First-principles data

We ran r²SCAN+rVV10 on La2SnO (P4/nmm) and found that its calculated density is 6.51 g/cm³, its decomposition energy (negative if stable) is -10 meV/atom, its cohesive energy per atom is 5.81 eV per atom and its N(EF) is 0.27 per eV per atom. We ran r²SCAN+rVV10 on Sc3Te2S2 (No. 12) and found that its unscreened plasma frequency along a is 2.27 eV, its b-axis plasma frequency is 3.62 eV, its c-axis plasma energy ħω_p is 2.48 eV and its ωp (maximum over directions) is 3.62 eV. When MgHgO2 (No. 166) is calculated with r²SCANh (remark: without LO-TO splitting), the ω_max(Γ) is 699 cm⁻¹. We ran r²SCAN+rVV10 on a (100)-oriented surface of P4O7S (No. 2) and found that its specific surface energy is 0.13 J m⁻². When AlAsO4 (P3121) (temperature: 300) is calculated with HSE06, the largest principal value of the lattice thermal conductivity tensor at room temperature (HSE06, phonon BTE) is 5.76 W/(m K), the isotopically pure mean κL at room temperature (HSE06, BTE) is 3.85 W/(m K), the relative contribution of four-phonon processes to the scattering of heat-carrying modes at room temperature, from the Boltzmann transport equation with HSE06 is 31.7 %, the phonon MFP at 50% of cumulative κL at room temperature from the HSE06 Boltzmann transport equation is 35.4 nm, the 300 K lattice thermal conductivity (LTC) along a from the Peierls–Boltzmann equation using HSE06 is 2.90 W/(m K) and the b-axis lattice thermal conductivity at room temperature (HSE06, phonon BTE) is 2.90 W/(m K). When B3 BeS is calculated with r²SCAN+rVV10, the B0 is 99 GPa. Experimentally, it has a bulk modulus of 105 GPa. When perovskite NdRhO3 (No. 62) is calculated with r2SCAN, the calculated density is 8.05 g/cm³ and the decomposition energy (negative if stable) is -66 meV/atom. When ZnAlSbTe (No. 160) is calculated with r²SCAN+rVV10, the calculated density is 4.89 g/cm³, the cohesive energy per atom is 2.93 eV per atom and the N(EF) is 0.024 per eV per atom. We ran r2SCAN on a (011)-oriented surface of KAu3Cd2 (No. 63) and found that its specific surface energy is 0.60 J m⁻². We ran r2SCAN on Pb4Zr3TiO12 (No. 6) and found that its B0 is 126 GPa. We ran r²SCAN+rVV10 on the (001) surface of RaAg2GeS4 (I-42m) and found that its E_vac − E_VBM is 5.29 eV. When BaSnTeO6 (P312) is calculated with BSE on r²SCAN, the O K-edge linear dichroism is 1.16 Mb and the E_CBM − E_peak for the first O K-edge XANES peak (BSE) is 1.6 eV. When NiAsO3 (No. 1) is calculated with Boltzmann equation in r²SCAN+U (remark: without scattering by spins), the κL,max/κL,min at room temperature from the r²SCAN+U phonon BTE is 2.26, the lattice thermal conductivity along the least conductive direction at room temperature (BTE, r2SCAN+U) is 4.02 W/(m K) and the average lattice thermal conductivity at room temperature (r2SCAN+U) is 6.60 W/(m K). We ran HSE06 on ZnBeTe2 (I-42d) (temperature: 300) and found that its largest principal value of the lattice thermal conductivity tensor at room temperature (HSE06, phonon BTE) is 16.48 W/(m K), its isotopically pure mean κL at room temperature (HSE06, BTE) is 17.13 W/(m K), its relative contribution of four-phonon processes to the scattering of heat-carrying modes at room temperature, from the Boltzmann transport equation with HSE06 is 9.0 %, its phonon MFP at 50% of cumulative κL at room temperature from the HSE06 Boltzmann transport equation is 186.3 nm, its 300 K lattice thermal conductivity (LTC) along a from the Peierls–Boltzmann equation using HSE06 is 16.48 W/(m K) and its b-axis lattice thermal conductivity at room temperature (HSE06, phonon BTE) is 16.48 W/(m K). When a (001)-oriented surface of ScAsO3 (No. 62) is calculated with r2SCAN, the E_vac − E_VBM is 5.67 eV. We ran r2SCAN on AgCuZnGeTe4 (No. 82) (remark: without scattering by electrons) and found that its κ_lat along the a axis at room temperature from the phonon Boltzmann equation in r2SCAN is 3.52 W/(m K), its lattice thermal conductivity along the b axis at room temperature (BTE, r2SCAN) is 3.52 W/(m K), its c-axis lattice thermal conductivity at room temperature from the Boltzmann transport equation with r2SCAN is 2.84 W/(m K), its average LTC at room temperature excluding isotope scattering, from r2SCAN Boltzmann transport calculations is 3.33 W/(m K) and its phonon thermal conductivity κph in the direction where it is highest, from the Boltzmann equation with r2SCAN at room temperature is 3.52 W/(m K). When Hf3Zr2Si4 (No. 92) is calculated with r2SCAN, the calculated density is 8.53 g/cm³, the decomposition energy (negative if stable) is -14 meV/atom, the cohesive energy per atom is 6.38 eV per atom and the N(EF) is 0.53 per eV per atom. We ran r2SCAN on Na6CdGe2 (No. 12) and found that its ΔEf is -0.15 eV per atom. We ran r²SCAN with independent particles and HSE06's gap, where absorption reaches 1 per μm on Cu2GaAlSe2S2 (C2) and found that its optical absorption edge taken at α = 1 μm⁻¹ is 2.27 eV. We ran HSEsol on Tl2SeBr6 (No. 87) and found that its ε∞ is 5.46, its frequency of the softest optical mode at the Brillouin-zone center is 18 cm⁻¹ and its highest phonon frequency at Γ with the non-analytical term correction is 253 cm⁻¹. When GaAlN2 (No. 33) (temperature: 600, bands: hse06, carriers: holes, doping: 19) is calculated with AMSET without the carriers' screening of phonons (r²SCAN's bands fitted to HSE06's, with spin-orbit coupling), the AMSET thermopower at 600 K for 10¹⁹ cm⁻³ hole doping is 483 μV K⁻¹, the maximum p-type power factor at 600 K from AMSET is 11.0 μW/(cm K²), the (S²σ)_max for hole doping along the highest-PF axis (AMSET, T = 600 K) is 11.5 μW/(cm K²), the p-type power factor anisotropy at 600 K (AMSET, best-axis peak over worst-axis value at the same doping) is 1.1 and the peak p-type ZT at 600 K with an assumed lattice thermal conductivity is 0.47. We ran strained cells' stresses (r²SCAN+rVV10) on wurtzite-derived Mg2PN3 and found that its longitudinal modulus used as AMSET input is 289 GPa. We ran r2SCAN on a (211)-oriented surface of olivine-type CaMgGeO4 (remark: may be polar) and found that its specific surface energy is 1.43 J m⁻². We ran r²SCAN+rVV10 on RbVO3 (Pbcm) and found that its shear modulus is 16 GPa and its Young's modulus E is 41 GPa.